Relaxed structures from a DFT study of C on Sb's site at the Ga core of the 30° Shockley partial in GaSb (F-43m)

They can include metastable forms and reference structures, such as a clean host or a free molecule. Learned potentials proposed many of the starting structures, and made any amorphous part.

The defect in the dipole's cell (CGa288Sb287, charge +1), relaxed in r2SCAN:
576
Lattice="23.1983 -21.2788 1.0439 21.9976 21.2788 -0.9209 0 0 17.3492" pbc="T T T"
Sb 13.513 10.191 -0.391
Ga 16.04 11.061 -0.258
Ga 31.078 11.055 -0.315
Sb 18.608 6.636 -0.198
Sb 26.134 6.616 -0.158
Ga 21.119 7.51 -0.16
Ga 28.629 7.495 -0.209
Sb 28.595 10.146 -0.221
Sb 21.087 10.166 -0.18
Ga 23.594 11.043 -0.171
Sb 16.061 13.728 -0.237
Ga 18.585 14.598 -0.157
Ga 26.093 14.581 -0.167
Sb 23.715 3.08 -0.07
Ga 18.679 3.983 -0.122
Ga 26.207 3.963 -0.097
Sb 23.592 13.7 -0.139
Sb 26.117 17.238 -0.093
Sb 18.646 17.258 -0.079
Ga 21.169 18.154 -0.043
Sb 21.36 -0.451 0.079
Ga 23.854 0.428 0.062
Ga 16.471 0.451 0.064
Sb 14.025 -0.481 0.153
Sb 34.176 -3.745 0.326
Ga 14.04 -3.144 0.305
Ga 29.055 -3.088 0.266
Sb 31.703 -7.474 0.433
Ga 11.611 -6.828 0.499
Ga 34.195 -6.461 0.498
Sb 11.629 -4.214 0.508
Sb 9.081 -7.59 0.637
Ga 6.606 -3.134 0.768
Ga 36.724 -3.031 0.912
Sb 6.643 -0.455 0.923
Ga 4.206 0.48 1.03
Sb 44.546 -0.454 1.15
Ga 42.058 0.45 1.2
Sb 4.564 3.121 1.298
Sb 36.913 -0.385 1.383
Ga 7.121 3.991 1.37
Sb 7.18 6.654 1.475
Ga 37.302 4.068 1.623
Sb 37.355 6.702 1.657
Ga 9.716 7.508 1.688
Ga 12.247 11.131 1.737
Sb 12.362 3.046 1.832
Sb 34.823 3.23 1.841
Ga 32.345 7.579 1.822
Sb 32.338 10.212 1.836
Sb 14.812 6.64 1.863
Sb 29.901 6.582 1.926
Sb 17.31 10.177 1.925
Sb 10.363 -0.673 2.005
Sb 32.507 -0.436 2.046
Ga 29.971 3.907 1.981
Ga 14.869 3.979 1.952
Sb 22.378 6.623 2.02
Ga 17.332 7.517 1.954
Ga 24.88 7.499 2.011
Sb 24.844 10.153 1.996
Ga 27.344 11.03 1.956
Ga 19.827 11.051 1.985
Sb 19.838 13.71 2.014
Sb 27.332 13.682 1.985
Ga 22.349 14.593 2.039
Sb 19.951 3.091 2.073
Sb 27.471 3.078 2.074
Ga 22.454 3.969 2.087
Sb 22.396 17.251 2.119
Ga 24.905 18.146 2.104
Sb 25.178 -0.456 2.211
Ga 27.681 0.432 2.165
Ga 22.759 -17.266 2.337
Sb 17.626 -0.445 2.294
Ga 12.737 0.437 2.265
Ga 20.119 0.443 2.251
Sb 20.251 -18.168 2.369
Sb 22.83 -14.611 2.423
Ga 25.343 -13.724 2.437
Ga 22.837 -6.638 2.44
Sb 22.777 -3.984 2.374
Ga 17.761 -3.099 2.398
Ga 25.28 -3.107 2.38
Ga 17.849 -13.7 2.492
Sb 17.856 -11.052 2.518
Sb 25.37 -11.065 2.47
Ga 20.355 -10.171 2.471
Ga 27.886 -10.183 2.519
Sb 20.334 -7.519 2.455
Sb 27.882 -7.524 2.493
Ga 15.317 -6.659 2.535
Sb 15.278 -4.005 2.483
Sb 30.37 -3.967 2.469
Ga 32.886 -3.033 2.505
Ga 30.394 -6.625 2.573
Ga 10.335 -3.263 2.613
Ga 34.78 0.7 2.639
Sb 32.941 -11.086 2.68
Ga 12.848 -10.218 2.662
Sb 12.837 -7.576 2.692
Sb 35.46 -7.457 2.708
Ga 7.825 -6.718 2.824
Sb 7.839 -4.074 2.883
Ga 38 -6.648 2.965
Sb 38.055 -3.987 3.035
Ga 8.097 0.451 2.991
Ga 40.602 -3.127 3.144
Sb 3.038 -0.462 3.199
Ga 0.564 0.455 3.25
Sb 40.878 -0.472 3.375
Ga 38.422 0.414 3.454
Sb 8.427 3.067 3.527
Sb 38.54 3.097 3.721
Ga 36.112 7.573 3.844
Ga 10.997 3.886 3.921
Sb 10.992 6.579 3.891
Sb 13.508 10.196 3.938
Ga 33.628 4.181 4
Sb 33.594 6.786 3.989
Ga 13.51 7.513 3.999
Ga 31.089 11.062 4.027
Sb 18.601 6.633 4.143
Ga 28.649 7.483 4.105
Sb 28.607 10.142 4.106
Ga 16.037 11.057 4.08
Sb 16.058 13.721 4.098
Sb 16.156 3.097 4.167
Sb 31.221 3.087 4.167
Ga 18.674 3.976 4.221
Ga 26.219 3.964 4.241
Sb 26.149 6.617 4.177
Ga 21.115 7.508 4.181
Sb 21.086 10.166 4.16
Ga 23.595 11.046 4.168
Sb 23.6 13.705 4.199
Ga 18.582 14.591 4.186
Ga 26.107 14.587 4.173
Sb 26.15 17.249 4.247
Ga 31.298 0.413 4.284
Sb 23.729 3.082 4.265
Sb 18.638 17.249 4.269
Ga 21.157 18.146 4.303
Sb 28.834 -0.461 4.406
Sb 21.43 -0.447 4.405
Ga 23.926 0.433 4.383
Ga 16.309 0.451 4.435
Sb 23.994 -18.162 4.498
Ga 26.518 -17.262 4.518
Ga 21.522 -3.1 4.535
Sb 13.803 -0.473 4.546
Ga 19.022 -17.261 4.558
Sb 19.087 -14.606 4.638
Sb 26.594 -14.605 4.609
Ga 21.588 -13.718 4.602
Sb 21.603 -11.062 4.636
Ga 24.11 -10.18 4.636
Sb 24.094 -7.525 4.619
Ga 26.604 -6.65 4.646
Ga 19.084 -6.638 4.626
Sb 19.028 -3.986 4.564
Sb 26.554 -3.996 4.569
Ga 14.013 -3.123 4.646
Ga 29.063 -3.108 4.603
Ga 29.118 -13.724 4.677
Sb 29.156 -11.06 4.701
Ga 16.61 -10.173 4.698
Sb 16.589 -7.526 4.689
Sb 14.124 -11.076 4.794
Ga 31.681 -10.176 4.823
Sb 31.698 -7.499 4.764
Ga 11.548 -6.649 4.847
Sb 34.245 -3.875 4.751
Ga 34.216 -6.56 4.861
Sb 11.525 -3.979 4.86
Sb 9.072 -7.571 4.98
Ga 6.663 -3.149 5.103
Ga 36.814 -3.092 5.212
Sb 6.894 -0.479 5.209
Ga 34.883 0.699 5.165
Ga 4.387 0.45 5.335
Sb 44.526 -0.465 5.527
Sb 37.18 -0.464 5.62
Ga 42.066 0.455 5.585
Sb 4.585 3.107 5.628
Ga 7.131 3.978 5.691
Sb 7.186 6.644 5.802
Ga 37.345 4.078 5.9
Sb 37.37 6.711 5.984
Ga 9.719 7.5 6.021
Sb 34.884 3.198 6.078
Ga 12.251 11.1 6.087
Sb 12.321 3.029 6.188
Sb 14.792 6.635 6.207
Ga 32.351 7.587 6.182
Sb 32.342 10.219 6.189
Ga 14.846 3.964 6.296
Ga 29.95 3.972 6.317
Sb 29.891 6.627 6.288
Ga 17.319 7.51 6.294
Ga 24.888 7.496 6.347
Sb 24.846 10.149 6.332
Sb 17.302 10.172 6.264
Ga 19.822 11.048 6.324
Ga 27.35 11.008 6.293
Sb 27.33 13.664 6.328
Sb 32.754 -0.377 6.444
Sb 19.961 3.092 6.409
Sb 27.471 3.082 6.424
Ga 22.463 3.966 6.424
Sb 22.386 6.62 6.355
Sb 19.835 13.708 6.356
Ga 22.348 14.593 6.376
Ga 24.909 18.153 6.434
Sb 22.399 17.252 6.457
Sb 25.144 -0.457 6.601
Sb 17.669 -0.448 6.566
Ga 20.16 0.444 6.552
Ga 27.63 0.433 6.581
Sb 20.253 -18.161 6.707
Ga 22.761 -17.261 6.681
Sb 22.782 -3.984 6.718
Ga 17.765 -3.102 6.722
Ga 25.288 -3.11 6.722
Sb 22.831 -14.606 6.763
Ga 17.863 -13.694 6.82
Ga 25.342 -13.715 6.777
Sb 25.372 -11.058 6.808
Ga 20.36 -10.168 6.811
Sb 20.334 -7.516 6.8
Sb 27.889 -7.517 6.83
Ga 22.837 -6.638 6.782
Sb 15.282 -4.006 6.802
Sb 30.379 -3.963 6.808
Ga 32.887 -3.016 6.831
Ga 12.572 0.423 6.764
Sb 17.861 -11.047 6.858
Ga 27.889 -10.178 6.858
Ga 15.326 -6.659 6.86
Ga 30.408 -6.628 6.904
Sb 32.939 -11.098 7.019
Ga 12.852 -10.215 6.96
Sb 12.842 -7.577 6.958
Sb 35.467 -7.501 7.074
Ga 10.306 -3.261 7.14
Ga 7.82 -6.732 7.177
Ga 38.003 -6.674 7.309
Sb 7.816 -4.091 7.26
Sb 38.059 -4.013 7.387
Ga 40.597 -3.132 7.494
Sb 3.075 -0.453 7.486
Ga 7.931 0.476 7.495
Ga 0.591 0.454 7.572
Sb 10.288 -0.667 7.748
Sb 40.828 -0.468 7.744
Ga 38.386 0.497 7.786
Sb 8.39 3.089 7.884
Sb 38.533 3.146 8.049
Sb 10.981 6.586 8.235
Ga 36.117 7.583 8.169
Ga 10.975 3.898 8.272
Ga 33.631 4.052 8.268
Sb 33.63 6.696 8.307
Ga 13.503 7.518 8.349
Sb 13.503 10.202 8.298
Ga 31.081 11.048 8.377
Ga 16.036 11.055 8.424
Sb 16.057 13.72 8.45
Sb 16.173 3.092 8.498
Sb 31.194 3.111 8.514
Sb 18.607 6.638 8.477
Sb 26.141 6.614 8.524
Ga 21.119 7.509 8.513
Ga 28.641 7.475 8.477
Sb 28.601 10.132 8.46
Sb 21.086 10.165 8.495
Ga 23.594 11.042 8.504
Sb 23.591 13.699 8.537
Ga 18.581 14.596 8.529
Ga 26.094 14.577 8.506
Sb 23.726 3.078 8.612
Ga 18.679 3.984 8.553
Ga 26.217 3.962 8.587
Sb 26.117 17.235 8.584
Sb 18.641 17.257 8.617
Ga 21.166 18.152 8.646
Sb 28.97 -0.457 8.741
Ga 16.47 0.453 8.735
Ga 31.463 0.476 8.666
Sb 23.999 -18.163 8.835
Ga 26.525 -17.266 8.849
Sb 14.024 -0.481 8.825
Sb 21.386 -0.446 8.766
Ga 23.892 0.429 8.763
Ga 19.037 -17.256 8.9
Sb 26.596 -14.609 8.94
Ga 21.59 -13.716 8.942
Sb 19.014 -3.981 8.903
Sb 26.571 -3.984 8.91
Ga 21.51 -3.099 8.871
Sb 19.088 -14.602 8.975
Ga 29.123 -13.737 9.01
Sb 21.609 -11.06 8.975
Sb 29.155 -11.07 9.037
Ga 16.601 -10.176 9.036
Ga 24.115 -10.176 8.976
Sb 16.574 -7.526 9.03
Sb 24.104 -7.52 8.956
Ga 19.071 -6.636 8.967
Ga 26.615 -6.641 8.983
Ga 14.039 -3.144 8.98
Ga 29.089 -3.112 8.955
Sb 14.101 -11.052 9.131
Sb 31.687 -7.507 9.106
Sb 34.21 -3.892 9.084
Ga 31.677 -10.185 9.161
Ga 11.611 -6.83 9.177
Ga 34.203 -6.577 9.207
Sb 11.629 -4.215 9.184
Sb 9.082 -7.595 9.322
Ga 6.605 -3.134 9.445
Ga 36.764 -3.145 9.545
Sb 6.642 -0.455 9.605
Ga 4.204 0.479 9.718
Sb 37.08 -0.482 9.887
Sb 44.535 -0.457 9.873
Ga 42.042 0.446 9.947
Sb 4.563 3.12 9.977
Ga 7.12 3.99 10.049
Sb 7.178 6.653 10.154
Ga 37.361 4.083 10.256
Sb 37.365 6.715 10.318
Ga 34.842 0.696 10.434
Ga 9.715 7.505 10.368
Ga 12.239 11.131 10.443
Sb 12.361 3.047 10.505
Sb 34.856 3.289 10.491
Sb 14.81 6.642 10.538
Ga 32.37 7.53 10.504
Sb 32.35 10.176 10.519
Ga 14.868 3.98 10.625
Sb 29.905 6.589 10.646
Ga 17.33 7.518 10.631
Sb 17.309 10.178 10.605
Ga 27.343 11.028 10.628
Sb 10.365 -0.673 10.676
Sb 19.95 3.091 10.746
Ga 29.968 3.92 10.729
Sb 22.377 6.622 10.693
Ga 24.879 7.499 10.688
Sb 24.844 10.153 10.67
Ga 19.826 11.05 10.661
Sb 19.837 13.709 10.695
Sb 27.333 13.681 10.658
Ga 22.349 14.591 10.716
Sb 27.477 3.075 10.768
Ga 22.453 3.969 10.762
Sb 22.396 17.249 10.801
Ga 24.905 18.145 10.781
Sb 25.218 -0.452 10.934
Ga 12.737 0.438 10.937
Ga 20.112 0.442 10.922
Ga 27.74 0.434 10.924
Ga 22.761 -17.267 11.022
Sb 22.782 -3.981 11.048
Sb 17.621 -0.448 10.964
Sb 20.248 -18.169 11.053
Sb 22.828 -14.611 11.103
Ga 25.342 -13.723 11.115
Sb 25.37 -11.064 11.148
Ga 20.359 -10.169 11.146
Sb 20.338 -7.517 11.131
Ga 22.842 -6.635 11.117
Ga 17.759 -3.102 11.071
Ga 25.287 -3.105 11.055
Sb 32.595 -0.429 11.064
Ga 17.864 -13.698 11.16
Sb 17.859 -11.051 11.192
Ga 27.887 -10.182 11.194
Sb 27.884 -7.521 11.17
Ga 15.317 -6.663 11.211
Ga 30.399 -6.629 11.247
Sb 15.277 -4.008 11.157
Sb 30.378 -3.967 11.17
Ga 32.915 -3.077 11.218
Ga 12.85 -10.227 11.338
Ga 10.336 -3.263 11.288
Sb 32.936 -11.09 11.363
Sb 12.837 -7.584 11.37
Sb 35.442 -7.452 11.449
Ga 7.826 -6.717 11.501
Sb 7.841 -4.074 11.559
Ga 37.99 -6.66 11.653
Sb 38.03 -3.997 11.741
Ga 8.105 0.452 11.664
Ga 40.573 -3.128 11.833
Sb 3.034 -0.464 11.889
Ga 0.56 0.453 11.954
Sb 40.709 -0.458 12.09
Ga 38.209 0.476 12.174
Sb 8.431 3.068 12.202
Sb 38.505 3.124 12.41
Ga 36.114 7.538 12.522
Ga 11 3.886 12.598
Sb 10.994 6.578 12.568
Sb 13.51 10.193 12.626
Ga 33.557 4.055 12.718
Sb 33.613 6.69 12.673
Ga 13.512 7.509 12.68
Ga 31.093 11.052 12.698
Sb 16.155 3.093 12.838
Sb 18.6 6.63 12.816
Ga 28.636 7.506 12.797
Sb 21.087 10.164 12.832
Sb 28.601 10.157 12.786
Ga 23.595 11.045 12.841
Ga 16.036 11.063 12.761
Sb 16.053 13.731 12.789
Ga 26.108 14.588 12.844
Sb 31.189 2.961 12.922
Sb 23.722 3.082 12.941
Ga 18.671 3.974 12.893
Ga 26.213 3.964 12.929
Sb 26.143 6.618 12.854
Ga 21.112 7.507 12.853
Sb 23.602 13.703 12.872
Ga 18.577 14.597 12.862
Sb 26.155 17.248 12.918
Sb 18.624 17.258 12.952
Ga 21.147 18.149 12.979
Sb 21.41 -0.453 13.076
Ga 16.302 0.447 13.104
Ga 23.899 0.433 13.06
Sb 23.995 -18.163 13.181
Ga 19.022 -17.27 13.244
Ga 26.519 -17.26 13.198
Sb 19.022 -3.993 13.237
Sb 26.547 -3.993 13.244
Ga 21.515 -3.105 13.207
Sb 13.799 -0.475 13.219
Sb 28.977 -0.464 13.163
Sb 19.072 -14.614 13.319
Sb 26.593 -14.603 13.287
Ga 21.579 -13.723 13.281
Sb 21.599 -11.066 13.313
Ga 24.109 -10.18 13.313
Sb 24.097 -7.524 13.296
Ga 19.077 -6.647 13.301
Ga 26.61 -6.645 13.327
Ga 14.013 -3.125 13.32
Ga 29.053 -3.114 13.307
Ga 29.118 -13.721 13.356
Sb 29.155 -11.054 13.38
Ga 16.602 -10.191 13.375
Sb 16.583 -7.54 13.365
Sb 31.684 -7.493 13.448
Sb 14.115 -11.104 13.471
Ga 31.678 -10.174 13.506
Ga 11.548 -6.652 13.521
Sb 11.525 -3.981 13.534
Sb 34.165 -3.788 13.522
Ga 31.534 0.284 13.53
Ga 34.17 -6.506 13.594
Sb 9.074 -7.579 13.652
Ga 6.666 -3.146 13.775
Ga 36.749 -3.094 13.906
Sb 6.907 -0.479 13.882
Ga 4.404 0.45 14.006
Sb 44.46 -0.459 14.204
Sb 36.803 -0.435 14.315
Ga 41.972 0.452 14.281
Sb 4.592 3.109 14.302
Ga 7.136 3.982 14.366
Sb 7.19 6.647 14.477
Ga 37.287 3.995 14.624
Sb 37.323 6.65 14.676
Ga 9.722 7.504 14.697
Ga 12.249 11.113 14.766
Ga 34.324 0.478 14.893
Sb 12.324 3.028 14.863
Sb 34.781 3.113 14.864
Sb 14.798 6.625 14.88
Ga 32.355 7.557 14.854
Sb 17.307 10.171 14.938
Sb 32.344 10.196 14.853
Ga 14.85 3.957 14.97
Ga 29.945 3.985 15.024
Sb 22.38 6.622 15.028
Sb 29.882 6.632 14.962
Ga 17.321 7.508 14.968
Ga 24.881 7.499 15.02
Sb 24.843 10.152 15.006
Ga 19.825 11.047 14.996
Ga 27.342 11.023 14.968
Sb 19.839 13.707 15.025
Sb 27.328 13.675 15.002
Ga 22.352 14.592 15.046
Sb 19.954 3.09 15.081
Sb 27.468 3.072 15.098
Ga 22.454 3.969 15.097
Sb 22.403 17.251 15.123
Ga 24.912 18.153 15.103
Sb 17.654 -0.453 15.237
C 32.573 -0.401 15.235
Ga 20.138 0.441 15.219
Sb 25.119 -0.464 15.258
Ga 27.604 0.414 15.254
Sb 20.239 -18.167 15.396
Ga 22.754 -17.26 15.359
Sb 22.829 -14.602 15.441
Sb 22.769 -3.994 15.391
Ga 17.761 -3.106 15.395
Ga 25.271 -3.115 15.396
Ga 32.773 -2.468 15.416
Ga 12.575 0.422 15.439
Ga 17.826 -13.735 15.504
Ga 25.344 -13.704 15.453
Sb 17.84 -11.079 15.535
Sb 25.383 -11.042 15.485
Ga 20.342 -10.188 15.487
Ga 27.904 -10.145 15.536
Sb 20.323 -7.532 15.474
Sb 27.919 -7.473 15.51
Ga 15.322 -6.665 15.534
Ga 22.826 -6.648 15.457
Sb 15.279 -4.012 15.476
Sb 30.421 -3.861 15.49
Ga 12.849 -10.226 15.636
Sb 12.84 -7.586 15.631
Ga 30.448 -6.554 15.59
Sb 32.941 -11.092 15.697
Sb 35.46 -7.479 15.76
Ga 7.82 -6.729 15.845
Ga 10.308 -3.259 15.814
Sb 7.818 -4.088 15.932
Ga 37.99 -6.633 15.99
Sb 38.02 -3.966 16.095
Sb 3.08 -0.453 16.142
Ga 40.565 -3.118 16.169
Ga 0.597 0.456 16.215
Ga 7.939 0.478 16.168
Sb 10.293 -0.666 16.426
Sb 40.666 -0.447 16.416
Ga 38.155 0.485 16.537
Sb 8.394 3.091 16.558
Sb 38.499 3.127 16.77
Ga 31.567 0.297 16.908
Ga 10.979 3.898 16.947
Sb 10.985 6.585 16.909
Ga 36.101 7.571 16.863
Ga 33.577 4.067 17.038
Sb 33.61 6.703 17.004
Ga 13.508 7.51 17.018
Sb 31.196 2.989 17.13
Sb 16.174 3.09 17.175
Sb 28.993 -0.445 17.354
Sb 24.004 -18.162 17.504
Ga 26.528 -17.261 17.519
Ga 21.503 -3.103 17.546
Ga 19.009 -17.266 17.581
Sb 26.601 -14.603 17.612
Ga 21.577 -13.722 17.617
Sb 21.602 -11.066 17.649
Ga 24.11 -10.179 17.649
Sb 24.1 -7.524 17.629
Ga 19.065 -6.641 17.64
Sb 19.008 -3.986 17.577
Sb 26.554 -3.988 17.583
Sb 19.072 -14.611 17.657
Ga 29.128 -13.726 17.682
Sb 29.163 -11.055 17.711
Ga 16.593 -10.183 17.712
Sb 16.569 -7.532 17.704
Ga 26.61 -6.641 17.659
Sb 14.096 -11.062 17.807
Ga 31.685 -10.16 17.833
